## pristine In0.5Ga0.5As (110) facet, F atom (in F2N; bonded to N; one of 2 alike) of reacted NF3 (split into F2N (on As) and F (on Ga and In)), coverage 0.69 per nm²
r²SCAN+rVV10 results
remark: the alloy is an ordered stand-in; other products may be lower
fluorine–nitrogen bond length: 1.41 Å
height relative to the topmost heavy atom of the surface before adsorption: 3.0 Å

## Al(CH3)3 adsorbed on the CH2CHCH2-precovered (3.0 nm⁻²), Al/Rh-terminated RhAl(110) surface, 1.01 nm² cell
rev-vdW-DF2 results
remark: this method missed its lab check on clean surfaces
E_ad (negative = bound): -1.17 eV
change in adsorption energy relative to the clean surface (positive = weaker binding): 0.30 eV

## TiZrPb2O6 (R3m), Au_{Zr} center, in the growth that favours it most, with chemical potentials relative to the elements of 0 eV for Au and -9.04 eV for Zr
r²SCAN with HSE06 band edges + a polaron self-interaction correction results
remark: not checked against measurements
formation energy at the VBM for charge state -2: 5.41 eV

## the reaction MoCp(CO)2(NO)* → MoCp(CO)(NO)* + CO* on Mo(110) precovered with 6.8 O per nm², 1.75 nm² cell
harmonic transition-state theory on rev-vdW-DF2 results
remark: this method missed its lab check on clean surfaces' barriers; an adsorbed state may be short-lived; the barrier may be too high, as the path starts above the reactants' lowest state; may be too fast, as any rise to the separated fragments isn't counted
decadic logarithm of the forward rate coefficient in s⁻¹ at 200 °C: 3.8
decadic logarithm of the forward rate coefficient in s⁻¹ at 300 °C: 5.5
decadic logarithm of the forward rate coefficient in s⁻¹ at 400 °C: 6.7

## protolytic cleavage of a ligand from ZrCl4 by CH3C(O)OH yielding Zr(CH3C(O)O)Cl3 and HCl in the gas phase
transition-state theory with Eckart tunneling on r²SCAN-D4//ωB97X-D3(BJ) results
remark: the same calculation in ωB97M-V missed its lab check on rates
log10 of the bimolecular rate constant in cm³/(molecule·s) at 100 °C (high-pressure limit): -13.8
log10 of the bimolecular rate constant in cm³/(molecule·s) at 200 °C (high-pressure limit): -14.0
log10 of the bimolecular rate constant in cm³/(molecule·s) at 300 °C (high-pressure limit): -14.0
log10 of the bimolecular rate constant in cm³/(molecule·s) at 400 °C (high-pressure limit): -14.0

## baddeleyite (ZrO2), nearest-neighbor O_{i}–Cl_{O} pair, charge -2, spin 1/2, on the O site with 3 Zr at a mean 2.09 Å, about C1 symmetry, nucleus: Zr with 6 O at 2.11 to 2.28 Å and 1 Cl at 2.48 Å, with the most spin
r²SCAN on HSE06 geometries results
site spin magnetisation (Voronoi-cell integration): 0.372 electrons

## Al(EtCp)Cl adsorbed on Al-terminated NiAl(100)
RPBE//rev-vdW-DF2 results
remark: the same calculation in rev-vdW-DF2 missed its lab check; an adsorbate's ring lies on the surface, and has nearly left its metal; some starts fell apart, so it may be short-lived
formation energy taking Al(s), CH4(g), HCl(g) and H2(g) as the reference states: 6.07 eV

## reaction IrCp(CO)2* + O* → IrCp(CO)* + CO2* on Ir(111) precovered with 7.4 O per nm², 1.61 nm² cell
r²SCAN+rVV10//rev-vdW-DF2 results
remark: the same calculation in rev-vdW-DF2 missed its lab check on clean surfaces' barriers; the barrier may be far too high, as the path may not begin at the reactant's lowest pose; it binds differently on the clean surface; the clean surface's cell may differ in width; the clean surface's value is doubtful
change in apparent activation energy relative to the clean surface, both measured from the gas phase: 2.27 eV

## SiO2 (amorphous, OH coverage 4.1 nm⁻²), reaction O-H* + O-Ti(C5H5)(NMe2)2* → (O)2Ti(C5H5)(NMe2)* + HNMe2 (later ligand exchange; following O-H* + TiCp(NMe2)3 → O-Ti(C5H5)(NMe2)2* + HNMe2; the grafted Ti is bonded to one O of the surface), 1.45 nm² cell
r²SCAN+rVV10 results
remark: one patch of a glass that a learned potential made
E_HOMO − E_vac of the slab before the reaction step: -5.20 eV
lowest unoccupied orbital energy of the unreacted slab on the vacuum scale: -2.23 eV
vacuum-aligned highest occupied eigenvalue of the slab in the final state without any gas-phase product: -5.58 eV
slab ε_LUMO referenced to the vacuum level (after the step, any evolved gas removed): -2.24 eV

## amorphous oxide with a metal composition of In:Ga:Zn = 1:1:4, In atom (bonded to 5 O; 2.55 Å from the defect) at interstitial H (charge +1; as a hydroxyl; nearest metals Zn at 2.4 Å, In at 2.5 Å, Zn at 2.5 Å, In at 2.6 Å and Zn at 2.7 Å)
HSE06 on r²SCAN geometries results
remark: such values missed their lab check, which had only other elements; a learned potential made the glass; includes a lasting rearrangement of the glass
C_Q(¹¹⁵In): 215 MHz

## amorphous oxide with a metal composition of In:Ga:Zn = 2:1:1, O atom (bonded to 4 In; 2.72 Å from the defect) at interstitial H (charge +1; as a hydroxyl; nearest metals In at 2.5 Å, In at 2.5 Å, Ga at 2.5 Å, Ga at 2.5 Å and In at 2.9 Å)
r²SCAN results
remark: such values missed their lab check; a learned potential made the glass
nuclear quadrupole coupling constant C_Q of ¹⁷O: 1.40 MHz
η (EFG): 0.80

## the first transition state in the aqueous cleavage of the Si-O bond of Si(NH2)(OH)2-OSiH3 (a cluster model of silicon oxynitride) by HF2⁻ with NH4⁺, 3 further explicit waters, etchant at 1 mol/L, its parts already together, associative path; at this point: Si-F forms
ωB97M-V/SMD//B3LYP-D4 results
bond order (Wiberg) of the Si–O linkage to the departing fragment: 0.74
IAO charge on the central Si atom: 1.91 e
IAO partial charge of the leaving oxygen atom: -1.01 e
WBI of the forming Si–F bond: 0.13

## GaN(10-10) slab with each top Ga terminated by a single NH2 and each top N by a single H, N atom (in CH5GaN; bonded to 2 H and Ga; accepting 2 H bonds from N) of the adsorbed product of the step N-GaMe2* + NH3 → N-GaMe(NH2)* + CH4 (earlier: GaMe3 binds at N-H and loses Me as CH4), coverage 1.01 per nm²
r²SCAN ΔSCF on r²SCAN+rVV10 geometries results
remark: its lab check passed, but had no case like this; the product may have lower forms
N 1s core-level binding energy (CLBE, from the surface's pre-adsorption vacuum level, aligned to one measured peak): 402.02 eV
N 1s binding energy shift relative to the substrate peak: 0.95 eV
initial-state component of the N 1s binding energy shift with respect to the substrate line: -0.54 eV
core-hole screening contribution to the N 1s BE shift relative to the substrate signal: 1.49 eV

## C on Si's site with added F near the interface of SiO2 on the polar faces of 4H-SiC, 0.8 Å into the 4H-SiC from interface 1, the Si face, (0001), of 4H-SiC against SiO2
r²SCAN results
remark: one site in one model; shallow levels aren't counted
thermodynamically stable charge state with E_F at the 4H-SiC valence band maximum: 1 e
q(E_F = E_C), 4H-SiC: 0.00 e

## luzonite AlGa3As4 (P-43m), Au_{Al} center, an ordered alloy
DD-RSH-CAM results
remark: spin-orbit coupling matters here, and is left out; less sure for a partly filled d or f shell
(-/2-) charge transition level above the VBM: 0.85 eV
(-/2-) charge transition level below the CBM: 1.04 eV

## amorphous Si2N2O with 1.7 NH2, 3.4 OH and 3.4 NH per nm², etch step (*NH)(*O)SiF2 + HF(g) + HF(g) → (*NH)SiF3 + *OH + HF(g) (HF breaking the Si-O back bond, with a second HF as the proton's relay; once the site has reacted with 1 HF), at the Si that starts bonded to F at 1.58, F at 1.60, O at 1.62 and N at 1.68 Å, whose 1.62 Å bond breaks, 1.18 nm² cell
HSE06-D3(BJ)//r²SCAN+rVV10 results
remark: not checked against measurements; a proton is already shared or passed in the adsorbed state; one patch of a glass that a learned potential made; one site of one small amorphous model; the surface is metastable, as it has a lower form
pre-reaction coadsorption energy of the two molecules (negative values indicate binding): -1.62 eV

## an O vacancy holding one H in amorphous In-Ga-Sn-Zn oxide (In:Ga:Sn:Zn = 2:1:1:2), charge 0, with H bonded to Ga at 1.61 Å, In at 2.40 Å, and 2.50 Å from the nearest O
r²SCAN results
remark: a learned potential made the glass
QTAIM charge of H: -0.42 e

## amorphous In2O3, O atom (bonded to 4 In at 2.10 to 2.31 Å) (the higher in coupling of 2 such), defect-free, quenched sample 5
HSE06 on r²SCAN geometries results
remark: such values missed their lab check; a learned potential made the glass
nuclear quadrupole coupling constant C_Q of ¹⁷O: 3.81 MHz

## m-Hf0.5Zr0.5O2 (111) slab in vacuum (P21/c, 6 cation layers), Hf and Zr in alternate planes, bare, doped with 1 Si for Hf per 49 Å² cell, dopants in the second cation layer
LDA on r²SCAN+rVV10 geometries results
remark: not checked against measurements
Si substitution energy referenced to α-cristobalite (taken up) and monoclinic HfO2 (given off): 1.333 eV per Si
doping-induced change in the vacuum level difference (dopant-side surface minus opposite surface): -0.02 eV

## H/Si(110), reaction H* + H* → H2(g) (recombinative desorption) at two top atoms that face each other across a trough (Si-H and Si-H), 1.25 nm² cell
RPBE//r²SCAN+rVV10 results
remark: r2SCAN+rVV10 missed its lab check on barriers
activation energy barrier (E_a): 2.29 eV
reverse activation barrier measured from the adsorbed final state: 0.23 eV

## BaTiO3 (perovskite, 8 f.u. cell, 6 Nd in place of Ba, 6 Al in place of Ti), one quasi-random cell, stress-free, space group Ama2, pseudocubic axes a ≤ b ≤ c, single domain at 0 K and fixed strain
DFT-LDA results
remark: not checked against measurements
large-signal permittivity along a over ±1 MV/cm: 34.0
field-induced polarization along a at 1 MV/cm: 2.92 μC/cm2
energy storage density at 1 MV/cm along the a axis: 1.46 J/cm³

## tetragonal (P42/nmc) Hf0.5Zr0.5O2 with Gd on 6.25% of the cation sites, Ge on 3.12% of the cation sites and compensating vacancies on 1.56% of the O sites, stress-free, one quasi-random Zr15Hf14Gd2GeO63 cell
r²SCAN+rVV10 results
average Born effective charge of Gd: 4.06 e
average Born effective charge of Hf: 5.29 e
average Born effective charge of Zr: 5.34 e
average Born effective charge of Ge: 3.84 e
average Born effective charge of O: -2.64 e

## a-InGaO (In:Ga = 1:5), Ga atom (bonded to 4 O; 3.68 Å from the defect) at an O vacancy holding two H (charge 0; as two H on metals; the missing O was bonded to 3 Ga; nearest metals Ga at 1.9 Å, Ga at 1.9 Å, Ga at 2.1 Å, Ga at 3.1 Å and Ga at 3.6 Å)
HSE06 on r²SCAN geometries results
remark: such values missed their lab check; a learned potential made the glass
quadrupole interaction constant C_Q of the ⁷¹Ga nucleus: 29.1 MHz

## MoN (Pnma), Ta_{Mo} center
RPBE on r²SCAN geometries results
remark: not checked against measurements; the perfect host can distort, which makes this less sure
dissolution energy of Ta with elemental bulk Ta and Mo as reference states: -1.07 eV